First-principles data

| compound | symmetry | system | theory | result |
|---|---|---|---|---|
| (101)-oriented Na₃VO₄ surface | Imma | - | r²SCAN | E_surf 0.3 J/m² |
| Pd5Cu2Ga | P4/mmm | (112) surface | r²SCAN | workfunction 4.9 eV |
| La2ZnO4 | I4/mmm | - | r²SCAN+rVV10 | mass per unit volume 7.05 g/cm3; energy above the lowest-energy combination of other phases 59 meV/atom; crystal binding energy relative to isolated atoms 6.15 eV atom⁻¹ |
| AlPa₂TaN₆ | P2₁/c | - | HSE | calculated band gap 1.7 eV |
| CaAu₂HfO₄ | P2/m | - | r²SCAN | incompressibility 126 GPa |
| (101)-oriented Tb₆InSi₂ surface | Immm | - | r²SCAN | E_surf 1.1 J/m² |
| SrCa3SnSi | R-3m | (0001) surface | the study of adsorption in HSE06 (starting from r²SCAN's structures) | energy of oxygen adsorption with the Heyd–Scuseria–Ernzerhof (HSE06) functional -0.22 eV; energy of sulfur adsorption with the Heyd–Scuseria–Ernzerhof (HSE06) functional -1.69 eV; HSE06 adsorption energy difference ΔE_O* − ΔE_S* 1.47 eV |
| ScNi₄As₂ | P4₂/mnm | - | r²SCAN | incompressibility 169 GPa |
| BaSr2Nb6F20 | P21/m | - | r²SCAN | volume 16 Å^3/atom |
| Se₂S₇ | P3₁ | - | r²SCAN+rVV10 | energy above the lowest-energy combination of other phases 38 meV/atom |
| Rb3LiMg4Te4Br4 | P-43m | - | r²SCAN+rVV10 | volume 35 Å^3/atom |
| CaMgS₂ | R3̄m | start: r²SCAN | G₀W₀@r²SCAN | minimum direct gap from r²SCAN-based G₀W₀ 5.62 eV; ΔEg (direct minus fundamental, G0W0 from r²SCAN) 0.85 eV |